Q: What does r²SCAN give for BaSc2As2 (space group I4/mmm)?
A: The volume per atom is 27.1 A^3/atom.

Task: estimate the PET-OMat-S (machine-learned potential) result for Rb4GaI5 (space group I4, #79).
Answer: volume per atom 50.0 A^3/atom

Task: estimate the SevenNet-0 (machine-learned potential) result for MgZr6Bi2 (space group P-62m).
Answer: volume per atom 23.7 A^3/atom

Task: estimate the r2SCAN+rVV10 result for Hf2Ni3Cu4 (space group C2/m).
Answer: volume per atom 12.9 A^3/atom